DFT results

When rhombohedral Ga4ZnP4S [R3m] is calculated with vdW-DF2, the theoretical lowest direct band-gap energy E_dir is 0.756 eV.
We ran DFT (r2SCAN) on orthorhombic TiHfSi2O8 [C222] (ε_[010] = -0.75%, uniaxial) and found that its theoretical lowest direct band-gap energy E_dir is 2.815 eV.